First-principles data

With HSE06-D3(BJ)//r²SCAN+rVV10, we obtain for (1,3-cyclohexadiene)(p-cymene)ruthenium adsorbed on amorphous Al2O3 film surface with an areal OH density of 7.2/nm² (A = 1.11 nm² per cell) (remark: not checked against measurements; includes a surface proton's move; one patch of a glass that a learned potential made; the slab has a lower form) a molecular adsorption energy (negative if bound) of -1.41 eV. With ωB97M-V//r²SCAN+rVV10, we obtain for tetrakis(ethylmethylamido)hafnium adsorbed on a full inhibitor layer of butanethiol (bound by BuSH + OH* → C4H9S* + H2O; 3.3 per nm²) on amorphous HfO2 film surface with an areal OH density of 6.7/nm² (A = 1.19 nm² per cell) (remark: not checked against measurements; one patch of a glass that a learned potential made) a molecular adsorption energy (negative if bound) of -0.98 eV. With r2SCAN, we obtain for a Zn atom (with a share of the trapped electrons; neighbours O at 1.90, 1.98 and 2.20 Å; nearest metal Ga at 2.51 Å; 1.75 Å from the defect) at an O vacancy (charge 0; the missing O was bonded to 1 Ga and 3 Zn; nearest metals Ga at 1.6 Å, Zn at 1.7 Å, Zn at 2.5 Å, Zn at 2.6 Å and Zn at 3.7 Å) in low-density non-crystalline InGaZnO4 (mass density 5.24 g/cm³) (remark: such values missed their lab check; a learned potential made the glass) a quadrupole coupling C_Q of ⁶⁷Zn of 26.6 MHz and a field-gradient asymmetry η of 0.53. Calculations on the Σ3 (111)[1-10] symmetric tilt grain boundary in bcc Mo with LAK + Landauer transport (remark: the same calculation in r2SCAN missed its lab check) yield a specific resistance of 0.804 fΩ m², a mean electron reflection probability of 48.3 % and a Landauer conductance per area of 0.6009 ×10¹⁵ S/m². With HSE06 on r²SCAN geometries, we obtain for an O atom (bonded to 3 In and 1 Ga at 1.90 to 2.33 Å) in amorphous indium gallium oxide with an atomic In:Ga ratio of 3:1 (pristine structure from quench run 3) (remark: such values missed their lab check; a learned potential made the glass) a quadrupole coupling C_Q of ¹⁷O of -1.89 MHz. Calculations on AsNiTi in Pnma (r2SCAN-relaxed structure, b < a < c) with PBEsol yield a ballistic conductance per area (across the (001) plane) of 0.336 ×10¹⁵ S/m², a ballistic conductance per area (across the (100) plane) of 0.434 ×10¹⁵ S/m², a ballistic conductance per area (across the (010) plane) of 0.298 ×10¹⁵ S/m², a ballistic conductance per area (across the (110) plane) of 0.334 ×10¹⁵ S/m², a ballistic conductance per area (across the (101) plane) of 0.403 ×10¹⁵ S/m² and a ballistic conductance per area (across the (011) plane) of 0.302 ×10¹⁵ S/m². With HSE06, we obtain for fluorine substituting for oxygen in amorphous indium gallium zinc oxide (In:Ga:Zn = 2:1:3) (O site with Ga–O = 1.87 Å and Zn–O = 1.97, 2.02, 2.20 Å before defect formation, EF = E_CBM, chemical potentials from ½F2 and ½O2) (remark: a learned potential made the glass; not checked against measurements; one site in one model) a formation energy (charge +1) of -1.30 eV. Calculations on the gas-phase reaction GeH2F2 → GeHF2 + H with a collision-limit estimate on r²SCAN-D4//PBE0-D3(BJ) (remark: not checked against measurements) yield a log10 of an upper bound on the high-pressure rate constant in s⁻¹ (200 °C) of -19.8, a log10 of an upper bound on the high-pressure rate constant in s⁻¹ (300 °C) of -13.4 and a log10 of an upper bound on the high-pressure rate constant in s⁻¹ (400 °C) of -8.8. Calculations on an N atom (in C2H6N; bonded to 2 C, and to 2 Ga of the surface) of the adsorbed product of the step Hf(NMe2)4 → Hf(NMe2)3* + NMe2* on pristine GaN(10-10) (at a coverage of 1.01/nm²) with PBEsol ΔSCF on r²SCAN+rVV10 geometries (remark: its lab check passed, but had no case like this; the product may have lower forms) yield a core-level N 1s binding energy (from the vacuum level of the adsorbate-free surface, calibrated to one measured line) of 403.53 eV and a core-level N 1s binding-energy shift (relative to the substrate's own line) of 1.45 eV. With r²SCAN-D4//ωB97X-D3(BJ), we obtain for gaseous butyrolactone (name: γ-butyrolactone) an adiabatic ionization energy of 9.66 eV. With HSE06, we obtain for a nickel dopant on an aluminum site (NiAl) in ordered In0.75Al0.25As in P-43m (atomically ordered alloy, each species in equilibrium with its pure elemental phase) (remark: a hybrid suits this metal reservoir poorly; not checked against measurements) a formation energy with Fermi level in mid gap of 1.71 eV, a most stable charge with Fermi level in mid gap of -1 e, a formation energy with Fermi level at valence band top (charge 0) of 2.07 eV and a formation energy with Fermi level at valence band top (charge -1) of 2.22 eV. With optB86b-vdW, we obtain for a stack of two identically oriented MoSi2N4 monolayers in the AbBcBbA BcCaCcB arrangement (anion positions in capital letters, lowest atomic plane first) (remark: not checked against measurements) an electrostatic potential step (vacuum above minus below) of 137.1 mV, an interlayer shear mode of rigid layers of 17.7 cm-1, an interlayer breathing mode of rigid layers of 32.8 cm-1 and a mean electrostatic potential at the upper layer's atoms minus the lower's of 134.0 mV. Calculations on the gas-phase dissociative ionization e⁻ + ZrF3(NMe2) → ZrF2(NMe2) + F⁺ + 2 e⁻ with B2GP-PLYP-D3(BJ)//ωB97X-D3(BJ) (remark: not checked against measurements) yield a thermochemical threshold energy at 0 K of 24.01 eV. With r²SCAN+rVV10//rev-vdW-DF2, we obtain for WOCl adspecies on the Si termination of tetragonal WSi2(112) (remark: the same calculation in rev-vdW-DF2 missed its lab check) an adsorption energy (negative if bound) of -6.28 eV and a formation energy (against W(s), HCl(g), H2O(g) and H2(g)) of -2.22 eV. With HSE06-D3(BJ)//r²SCAN+rVV10, we obtain for the reaction SiH3CH3(g) → SiH2CH3* + H* (dissociative adsorption) at two neighbouring top atoms (bare Si and bare Si) on otherwise H-covered Si(111) (1.15 nm² cell) (remark: not checked against measurements) an adsorption energy before reaction (negative if bound) of -0.40 eV and a reaction energy (from the separated reactants to the product) of -2.68 eV. With r²SCAN on HSE06 geometries, we obtain for the hydrogen interstitial (H_i) in rutile titania (charge 0, spin 1/2, about C1 symmetry, nucleus: O with 3 Ti at 1.89 to 2.05 Å, 2.05 Å from the atom with the most spin) (remark: in a test radical the isotropic part was over 25% off the all-electron value) an isotropic ¹⁷O hyperfine coupling a of 1.14 MHz and an axial ¹⁷O hyperfine coupling b (A∥ = a + 2b) of -1.19 MHz.